Simulation summary

According to PBEsol on HSE06 geometries, the (Si<sub>Al</sub> + Ti<sub>Al</sub>) complex in aluminum nitride (charge -1, spin 3/2, about C1 symmetry, nucleus: Al with 4 N at 1.82 to 1.91 Å, 3.32 Å from the atom with the most spin) has a quadrupole coupling eQVzz/h of ²⁷Al of -5.65 MHz and a net spin on the atom (in its Voronoi cell) of 0.017 electrons.
At the DD-PBE0 on HSE06 geometries level, C on Al's site next to Zr on Al's site in α-Al2O3 (R-3c) (charge +1, spin 1/2, about C3 symmetry, nucleus: Al with 6 O at 1.84 to 1.96 Å, 2.96 Å from the atom with the most spin, mean of 3 alike) (remark: this charge is never the stable one) shows a quadrupole coupling eQVzz/h of ²⁷Al of 5.46 MHz and a net spin on the atom (in its Voronoi cell) of 0.003 electrons.